DFT results

reaction SiH2Cl2* → SiH2Cl* + Cl* on Si-terminated IrSi(011) (axes b < a < c) precovered with 4.4 PF3 per nm², 1.57 nm² cell
functional: rev-vdW-DF2
remark: this method missed its lab check on clean surfaces' barriers; the clean surface's value is doubtful; it binds differently on the clean surface
TS energy shift, covered minus clean surface, gas-referenced: 1.03 eV

reaction SiHCl3* → SiCl3* + H* on Si-terminated PtSi(011) (axes b < a < c) precovered with 3.8 CH2CHCH2 per nm², 1.58 nm² cell
functional: r2SCAN+rVV10//rev-vdW-DF2
remark: the same calculation in rev-vdW-DF2 missed its lab check on clean surfaces' barriers; the barrier may be too high, as the path starts above the reactants' lowest state; it binds differently on the clean surface
TS energy shift, covered minus clean surface, gas-referenced: 0.75 eV

Si2H6(ads) → 2 SiH3(ads) on Mo3Si(110) (Si-terminated) with a preadsorbed Si coverage of 8.9 nm⁻², 1.35 nm² cell
functional: rev-vdW-DF2
remark: this method missed its lab check on clean surfaces' barriers; it binds differently on the clean surface; the clean surface's value is doubtful
TS energy shift, covered minus clean surface, gas-referenced: 1.92 eV

surface reaction SiH3Cl_ad → SiH2Cl_ad + H_ad on Si-terminated TaSi2(10-12) in the presence of 9.2 coadsorbed Cl per nm², 1.53 nm² cell
functional: r2SCAN+rVV10//rev-vdW-DF2
remark: the same calculation in rev-vdW-DF2 missed its lab check on clean surfaces' barriers; the layer has a lower arrangement that the search missed; the barrier may be too high, as the path starts above the reactants' lowest state; the surface itself rearranges; counts from the reactant's rearranged layer; the top may be too high, as its layer is in a higher form than the reactant's; may include a further rebuilding of the surface; the layer is metastable; it binds differently on the clean surface
TS energy shift, covered minus clean surface, gas-referenced: 2.39 eV

bond-breaking step CH3CH2OH* → CH2CH2OH* + hydrogen adatom on ruthenium (0001) with a preadsorbed CH2CHCHCH2 density of 2.0 nm⁻², 1.02 nm² cell
functional: r2SCAN+rVV10//rev-vdW-DF2
remark: the same calculation in rev-vdW-DF2 missed its lab check on clean surfaces' barriers; it binds differently on the clean surface
TS energy shift, covered minus clean surface, gas-referenced: 0.47 eV

reaction Al(C2H5)3* → Al(C2H5)2* + C2H5* on Al/Ni-terminated NiAl(110) precovered with 3.0 (EtCp) per nm², 1.64 nm² cell
functional: RPBE//rev-vdW-DF2
remark: it binds differently on the clean surface; the clean surface's cell may differ in width
TS energy shift, covered minus clean surface, gas-referenced: 1.07 eV

reaction Mo((CH3)3CN)2Cl2* + H* → Mo((CH3)3CN)2Cl* + HCl* on Mo(110) precovered with 11.4 H per nm², 1.75 nm² cell
functional: r2SCAN+rVV10//rev-vdW-DF2
remark: the same calculation in rev-vdW-DF2 missed its lab check on clean surfaces' barriers; the clean surface was searched harder than the layer; only an estimate, as no saddle converged; the clean surface's cell may differ in width; the clean surface's value is doubtful
TS energy shift, covered minus clean surface, gas-referenced: 1.90 eV

reaction NiCp(NO)* → Ni(cyclo[CCHCHCHCH])(NO)* + H* on Si-terminated NiSi2(111) precovered with 7.8 Cl per nm², 1.15 nm² cell
functional: r2SCAN+rVV10//rev-vdW-DF2
remark: the same calculation in rev-vdW-DF2 missed its lab check on clean surfaces' barriers; the surface itself rearranges; the layer rearranges into a higher form than its reference, and a lower one may exist; it binds differently on the clean surface
TS energy shift, covered minus clean surface, gas-referenced: 2.42 eV

the reaction N(CH3)2* → CH3NCH2* + H* on Si-terminated NbSi2(10-12) precovered with 13.7 Si per nm², 1.53 nm² cell
functional: optB88-vdW//rev-vdW-DF2
remark: the same calculation in rev-vdW-DF2 missed its lab check on clean surfaces' barriers; the layer has a lower arrangement that the search missed; the surface itself rearranges
TS energy shift, covered minus clean surface, gas-referenced: -0.09 eV

elementary step H2O2(ad) → OOH(ad) + H(ad) on acac-modified Ir(111) (ligand density 3.1 nm⁻²), 1.61 nm² cell, acac: acetylacetonate
functional: RPBE//rev-vdW-DF2
remark: the layer has a lower arrangement that the search missed; the search may have missed a lower arrangement of the layer; it binds differently on the clean surface; the clean surface's cell may differ in width
TS energy shift, covered minus clean surface, gas-referenced: 0.61 eV

reaction Rh(C2H4)2(Cp)* → Rh(C2H4)2* + (Cp)* on Rh(111) precovered with 3.8 NH per nm², 1.57 nm² cell
functional: RPBE//rev-vdW-DF2
remark: the clean surface's value is doubtful; only an estimate, as no saddle converged
TS energy shift, covered minus clean surface, gas-referenced: 1.12 eV

reaction Ti(N(CH3)2)2Cl2* → Ti(CH3NCH2)(N(CH3)2)Cl2* + H* on Al-terminated Al3Ti(110) precovered with 7.1 CH3 per nm², 1.4 nm² cell
functional: RPBE//rev-vdW-DF2
remark: the layer has a lower arrangement that the search missed; the program warned about an electronic state; the search may have missed a lower arrangement of the layer; the layer is metastable; it binds differently on the clean surface
TS energy shift, covered minus clean surface, gas-referenced: 1.75 eV

reaction AlH3(N(CH3)3)* → AlH3* + N(CH3)3* on Al-terminated θ-CuAl2(001) precovered with 0.5 iPr-amd per nm², 1.83 nm² cell, iPr-amd: N,N'-diisopropylacetamidinate
functional: RPBE//rev-vdW-DF2
remark: only an estimate, as no saddle converged; the clean surface's cell may differ in width
TS energy shift, covered minus clean surface, gas-referenced: 0.23 eV

reaction MoH2Cp2* → MoH2(Cp)* + (Cp)* on Si-terminated tetragonal MoSi2(112) precovered with 6.1 Cl per nm², 1.65 nm² cell
functional: r2SCAN+rVV10//rev-vdW-DF2
remark: the same calculation in rev-vdW-DF2 missed its lab check on clean surfaces' barriers; the surface itself rearranges; the layer rearranges into a higher form than its reference, and a lower one may exist; the search may have missed a lower arrangement of the layer; may include a further rebuilding of the surface; DFT didn't follow the whole path; it binds differently on the clean surface; the clean surface's value is doubtful
TS energy shift, covered minus clean surface, gas-referenced: 1.95 eV

Si3H8(ads) → SiH3SiH2(ads) + SiH3(ads) on Si-terminated TiSi2(111) (C54 phase) precovered with 1.7×10¹⁴ C6H6 per cm², 1.82 nm² cell
functional: rev-vdW-DF2
remark: this method missed its lab check on clean surfaces' barriers; it binds differently on the clean surface; the clean surface's cell may differ in width
TS energy shift, covered minus clean surface, gas-referenced: 0.46 eV

reaction Al(CH3)2Cl* → Al(CH3)2* + Cl* on Al-terminated RuAl(100) precovered with 2.5 Me-amd per nm², 1.61 nm² cell, Me-amd: N,N'-dimethylacetamidinate
functional: optB88-vdW//rev-vdW-DF2
remark: the same calculation in rev-vdW-DF2 missed its lab check on clean surfaces' barriers; the saddle has no imaginary mode on a rigid slab; the layer rearranges into a higher form than its reference, and a lower one may exist; the clean surface's cell may differ in width
TS energy shift, covered minus clean surface, gas-referenced: 0.10 eV

reaction SiH3CH3* → CH3* + SiH3* on Ni-terminated δ-Ni2Si(100) (axes b < a < c) precovered with 5.7 Cl per nm², 1.05 nm² cell
functional: r2SCAN+rVV10//rev-vdW-DF2
remark: the same calculation in rev-vdW-DF2 missed its lab check on clean surfaces' barriers; the layer rearranges into a higher form than its reference, and a lower one may exist; the barrier may be too low, as DFT didn't follow the whole path; the clean surface's value is doubtful
TS energy shift, covered minus clean surface, gas-referenced: 0.82 eV

reaction AlCl* → Al* + Cl* on Al/Rh-terminated RhAl(110) precovered with 8.9 O per nm², 1.01 nm² cell
functional: RPBE//rev-vdW-DF2
remark: the saddle has no imaginary mode on a rigid slab; the surface itself rearranges; the layer rearranges into a higher form than its reference, and a lower one may exist; may include a further rebuilding of the surface
TS energy shift, covered minus clean surface, gas-referenced: -0.85 eV

reaction Ni(dmap)2* → Ni(CH3N(CH3)CHCH(CH3)O)(dmap)* + H* on Ni/Si-terminated NiSi(111) precovered with 3.9 I per nm², 1.54 nm² cell, dmap: 1-dimethylamino-2-propoxide
functional: RPBE//rev-vdW-DF2
remark: the barrier may be far too high, as the path may not begin at the reactant's lowest pose; the layer rearranges into a higher form than its reference, and a lower one may exist; the clean surface was searched harder than the layer
TS energy shift, covered minus clean surface, gas-referenced: 2.00 eV

reaction SiHCl3* → SiCl3* + H* on Si-terminated MnP-type RhSi(011) (axes b < a < c) precovered with 3.8 CH2CHCH2 per nm², 1.58 nm² cell
functional: RPBE//rev-vdW-DF2
remark: the layer has a lower arrangement that the search missed; the layer rearranges into a higher form than its reference, and a lower one may exist; it binds differently on the clean surface; further bonds break past the saddle
TS energy shift, covered minus clean surface, gas-referenced: 0.14 eV